Computed values

According to WC, Al(110) in No. 225 (slab thickness = 5.7 Å) has a surface formation energy of 1.0 J m-2. When Al (fcc, Fm-3m) is measured, the mean surface energy is 1.14 J/m².

According to PBEsol, the (100) surface of TiNiGe in Pnma (12.3 Å film) has a surface formation energy of 2.5 J m-2.